First-principles data

Crystal  Space group  System  Theory  Remark  Result
C at the coherent interface of Cu(111) with two sheets of h-BN  -  one solute atom per 0.66 nm², matched at 1:1 surface cells, rotated by 0°, BN strained by 0.7% and 0.7%  RPBE+D4  not checked against measurements; an idealized interface, with no sites tried inside the BN  solute trapping energy at the most stable trap site relative to an interstitial site in bulk Cu, negative if trapped -0.32 eV
In in place of one Mo atom in the top plane of the stepped Mo(321) surface  -  -  rev-vdW-DF2  this method missed its lab check on pure metals  substitution energy of In for Mo (In referenced to gas-phase InH<sub>3</sub> minus 3/2 H<sub>2</sub>, Mo to solid Mo) -3.48 eV; E<sub>seg</sub> (vs. equivalent site 4.0 Å deep, negative when this site is preferred) -2.41 eV
Gd/Ta co-substituted Hf<sub>0.5</sub>Zr<sub>0.5</sub>O<sub>2</sub> (monoclinic, P21/c) with cation fractions of 6.25% and 6.25%, respectively  -  stress-free, Hf<sub>14</sub>Zr<sub>14</sub>Gd<sub>2</sub>Ta<sub>2</sub>O<sub>64</sub> SQS supercell, one configuration  HSE06 on r2SCAN+rVV10 geometries  not checked against measurements  energy relative to the polar o-phase (Pca2_1) -55.9 meV per formula unit
adsorbate-free Cu (111) facet  -  O atom (bonded to S, and to 2 Cu of the surface) of intact adsorbed SO2, at a coverage of 1.14/nm²  r2SCAN ΔSCF on r2SCAN+rVV10 geometries  -  O 1s core-electron binding energy (CEBE) from E<sub>F</sub> on a scale anchored to one measured line 530.28 eV
clean In<sub>2</sub>O<sub>3</sub>(111) slab with the bixbyite structure  -  ligand transfer O* + SF4 → O-SF3* + F*, which hands F to a top In atom (originally bonded to 5 O), surface unit cell of 1.78 nm²  r2SCAN+rVV10  not checked against measurements; other bonds change too; the ligand ends on another atom  reaction energy referenced to the separated reactants -2.69 eV
monoclinic (P21/c) Hf<sub>0.5</sub>Zr<sub>0.5</sub>O<sub>2</sub> with La on 12.5% and Ce on 6.25% of cation sites and compensating vacancies on 3.12% of O sites  -  stress-free, Hf<sub>13</sub>Zr<sub>13</sub>La<sub>4</sub>Ce<sub>2</sub>O<sub>62</sub> SQS supercell, one configuration  DFT-PBEsol  not checked against measurements  mean high-frequency relative permittivity 5.19
the reaction EtCpH* → (EtCp)* + H* on Ni/Si-terminated NiSi(010) (axes b < a < c)  -  EtCpH: 1-ethylcyclopentadiene  rev-vdW-DF2  -  C–H distance in the transition state, breaking bond 1.67 angstrom; ν‡ (magnitude of the imaginary frequency, fixed slab) 729 cm^-1; Q<sub>ads</sub>^TS (Bader, net) -1.49 e; ZPE correction to the forward barrier -0.18 eV
amorphous InGaZnO4 (cooled at 3 K/ps)  -  24 In atoms, defect-free, quenched sample 8  DFT (r2SCAN)  such values missed their lab check, which had only other elements; a learned potential made the glass  mean abs(C_Q) of In-115 over all sites 227 MHz; ¹¹⁵In QCC C_Q (mean magnitude over the 9 atoms with an oxygen coordination number of 5) 229 MHz; ¹¹⁵In QCC C_Q (mean magnitude over the 15 atoms with an oxygen coordination number of 6) 226 MHz
diamond cubic Si  Fd-3m  interstitial B, net spin 1 μB at charge 0 and 0 μB at charge -1  DFT (r2SCAN)  one charge is never the lowest (negative U); from an extrapolated curve; such barriers missed their lab check, and real ones can be far lower  classical barrier to hole trapping by the defect in charge state -1, from configuration-coordinate curves 0.18 eV
the reaction cyclo[CCHCHCHCH]* → cyclo[CCCHCHCH]* + H* on Al/Sc-terminated Al3Sc(111) precovered with 13.8 Al per nm²  -  1.16 nm² cell  rev-vdW-DF2  this method missed its lab check on clean surfaces' barriers; the surface itself rearranges; an adsorbed state may be short-lived  reverse activation barrier from the separately adsorbed products 0.79 eV
SiF<sub>2</sub>N(CH<sub>3</sub>)<sub>2</sub>* → N(CH<sub>3</sub>)<sub>2</sub>* + SiF<sub>2</sub>* on Si-terminated RhSi(011) (MnP-type, b < a < c)  -  -  harmonic transition-state theory on r2SCAN+rVV10//rev-vdW-DF2  the same calculation in rev-vdW-DF2 missed its lab check on barriers  log10 k<sub>f</sub>(200 °C) in s⁻¹ 6.9; log10 k<sub>f</sub>(300 °C) in s⁻¹ 8.0; log10 k<sub>f</sub>(400 °C) in s⁻¹ 8.8; log10 of the reverse rate coefficient in s⁻¹ per surface site at 300 °C, for unit coverages of the reacting species 10.8
formation of the NH<sub>2</sub>⁻ fragment ion from gas-phase SnH(NH<sub>2</sub>)<sub>2</sub>⁻ by neutral loss of SnH(NH<sub>2</sub>)  -  -  ωB97M-V//ωB97X-D3(BJ)  not checked against measurements  dissociation energy (T = 0 K) 2.76 eV
gaseous AlH(NMe2)2  -  name: bis(dimethylamido)hydridoaluminium  PBE0-D3(BJ)//ωB97X-D3(BJ)  -  ionisation energy (vertical) 7.59 eV
gas-phase reaction Sn(tfac)2 → Sn(tfac) + tfac  -  tfac: trifluoroacetylacetonato  a collision-limit estimate on PBE0-D3(BJ)  not checked against measurements  log10 of the upper-bound first-order rate constant (s⁻¹) in the high-pressure limit at 200 °C -17.6; log10 of the upper-bound first-order rate constant (s⁻¹) in the high-pressure limit at 300 °C -10.8; log10 of the upper-bound first-order rate constant (s⁻¹) in the high-pressure limit at 400 °C -6.0
the gas-phase dissociative ionization e⁻ + TiCl2(NH2)2 → TiCl(NH2)2 + Cl⁺ + 2 e⁻  -  -  r2SCAN-D4//ωB97X-D3(BJ)  not checked against measurements  thermochemical threshold at 0 K 17.51 eV
dissociative electron attachment to gas-phase AlH<sub>2</sub>(NiPr<sub>2</sub>) forming NiPr<sub>2</sub>⁻ and AlH<sub>2</sub>  -  -  B2GP-PLYP-D3(BJ)//ωB97X-D3(BJ)  not checked against measurements  thermochemical threshold at 0 K 3.26 eV
gaseous InH(NH2)2  -  name: diamidohydridoindium  ωB97X-D3(BJ)  -  In(center)–H(ligand) distance 1.700 angstrom; In(center)–N(ligand) distance 2.009 angstrom; H–In–N valence angle 123 °; angle N-In-N 113 °
bare (0001) face of ruthenium  -  tricarbonyl(2,3-dimethylbutadiene)ruthenium adsorbed, 1.01 nm² surface unit cell  optB88-vdW//r2SCAN+rVV10  not checked against measurements  adsorption energy of the intact molecule, negative when bound -3.22 eV
wurtzite-phase ZnO(0001), hydroxylated at 5.6 bridging OH per nm², with a subsequently adsorbed load of 3.7 HF per nm²  -  surface unit cell of 1.08 nm²  r2SCAN+rVV10  a rebuilt layer, which a real surface needn't reach; the polar slab has an unscreened field  average Bader charge on added F atoms coordinated to 1 Zn -0.79 e; average F–Zn distance for added F with 1 bonded Zn neighbours 1.937 angstrom
aniline inhibitor adsorbed on uncovered W(110)  -  intact molecule, surface coverage 0.88 nm^-2  r2SCAN+rVV10  this method missed its lab check  E<sub>ads</sub> (negative for stable adsorption) -3.68 eV
the reaction 3 Ir(CH2CHCH2)3(g) + 10 SiH3Cl(g) → Ir3Si5(s) + 9 CH3CHCH2(g) + 5 SiCl2(g) + 21/2 H2(g)  -  -  optB88-vdW//rev-vdW-DF2  this method missed its lab check, putting depositions too far uphill  ΔE<sub>elec</sub> of reaction -5.42 eV; ΔG at 200 °C with each gas at 1 bar -13.48 eV; ΔG at 300 °C with each gas at 1 bar -15.14 eV; ΔG at 400 °C with each gas at 1 bar -16.78 eV
orthorhombic HfO<sub>2</sub> (space group Pbca, antipolar)  -  epitaxially strained to the (101) plane of the polar phase at -3% biaxial strain, in its own lowest-energy orientation  r2SCAN+rVV10  -  average AIM (Bader) charge of Hf 2.72 e; average AIM (Bader) charge of O -1.36 e
BaAg5  P6/mmm  (10-10) top surface, current along [0001], single crystal with fully diffuse surfaces  r2SCAN + a Boltzmann size-effect model  not checked against measurements; its bulk resistivity comes from a calculation that missed its lab check  film resistivity ρ at t = 5 nm, T = 295 K 18.3 micro-ohm cm; film resistivity ρ at t = 10 nm, T = 295 K 15.3 micro-ohm cm; film resistivity ρ at t = 20 nm, T = 295 K 13.9 micro-ohm cm
gas-phase reaction Al(NEt2)3 → Al(NEt2)2 + NEt2  -  -  ωB97M(2)//PBE0-D3(BJ)  not checked against measurements  bond dissociation enthalpy (BDE) at 298 K 387.1 kJ/mol
one substitutional tungsten atom on the molybdenum sublattice 4.6 Å beneath the Mo/Si-terminated (110) facet of tetragonal-phase MoSi<sub>2</sub>  -  -  RPBE on rescaled rev-vdW-DF2 geometries  the same calculation in rev-vdW-DF2 missed its lab check on pure metals  E<sub>f</sub>(W_Mo) with respect to solid W and Mo 0.45 eV
vitreous Hf<sub>2</sub>Si<sub>2</sub>O<sub>5</sub>N<sub>2</sub>  -  reaction Si-N + H2O → Si-OH + H-N of one molecule with one Si-N bond, one site selected as typical, initial bond length 1.69 Å, attacked Si linked to 2 O and 2 N, leaving-group N to 3 Si at 120° and 151° to the bond being broken  PBE0-D3(BJ) on r2SCAN+rVV10 geometries  a learned potential made the glass  computed band gap at Γ of the host cell before the molecule is added 4.85 eV; computed Γ-point band gap of the supercell in the pre-reaction complex 4.97 eV
crystalline ScF<sub>3</sub>  Pm-3m  etch reaction ScF3(s) + HCOOH(g) → ScF2(HCOO)(g) + HF(g)  r2SCAN+rVV10  -  overall reaction energy, normalised to the number of atoms removed 3.38 eV
Al–Cl bond scission on Al-terminated θ-CuAl<sub>2</sub>(001) (Al(N(CH<sub>3</sub>)<sub>2</sub>)2Cl* → Al(N(CH<sub>3</sub>)<sub>2</sub>)2* + Cl*)  -  -  r2SCAN+rVV10//rev-vdW-DF2  the same calculation in rev-vdW-DF2 missed its lab check  activation energy from the adsorbed reactant 1.11 eV; transition-state level on the energy profile, with the gas-phase reactant as zero -1.94 eV
substitutional defect Fe_Mo in an unsupported 2H-MoTe<sub>2</sub> sheet one monolayer thick  -  -  rev-vdW-DF2  its spin or shape changed in this method; such values missed their lab check  (0/−) level relative to the valence band maximum 0.92 eV; (0/−) level's depth below the conduction band minimum 0.19 eV; (0/-1) charge transition level relative to the vacuum level -4.16 eV
α-cristobalite SiO<sub>2</sub>(101) terminated by 4.9 non-geminal single silanol groups per nm²  -  reaction O-SiH2(NEt2)* + N2O → O-SiH(NEt2)(OH)* + N2 (oxidant's insertion; following O-H* + SiH2(NEt2)2 → O-SiH2(NEt2)* + HNEt2; the grafted Si is bonded to one O of the surface), surface cell area 1.63 nm²  transition-state theory on rev-vdW-DF2//r2SCAN+rVV10  not checked against measurements  log10 r (r in s⁻¹ per free site), from the gas phase at 1 Torr and 100 °C -19.6; log10 r (r in s⁻¹ per free site), from the gas phase at 1 Torr and 200 °C -14.9; log10 r (r in s⁻¹ per free site), from the gas phase at 1 Torr and 300 °C -11.8; log10 r (r in s⁻¹ per free site), from the gas phase at 1 Torr and 400 °C -9.5; log10 k<sub>ads</sub>→TS (k in s⁻¹) at 100 °C -12.3; log10 k<sub>ads</sub>→TS (k in s⁻¹) at 200 °C -7.1
amorphous Al<sub>2</sub>O<sub>3</sub> with 7.2 OH per 100 Å² of surface  -  bis(ethylbenzene)molybdenum adsorbed on a full inhibitor layer of bis(dimethylamino)dimethylsilane (bound by SiMe2(NMe2)2 + H* → SiC4H12N* + C2H7N; 1.8 per nm²), less one molecule per cell,, 1.11 nm² surface unit cell  transition-state theory on HSE06-D3(BJ)//r2SCAN+rVV10  not checked against measurements; crowded by its periodic images; one patch of a glass that a learned potential made; the slab has a lower form; with estimated vibrations  k<sub>B</sub> T² d ln k<sub>des</sub>/dT for molecular desorption at 250 °C 1.32 eV; log10 of the molecular desorption rate constant in s⁻¹ at 150 °C 2.7; log10 of the molecular desorption rate constant in s⁻¹ at 250 °C 5.8; log10 of the molecular desorption rate constant in s⁻¹ at 350 °C 7.8
gaseous Sn(CH2tBu)Cl3  -  name: trichloro(neopentyl)tin  ωB97M-V//ωB97X-D3(BJ)  the ion is at best metastable  energy change of the cation on relaxation from the neutral geometry -0.75 eV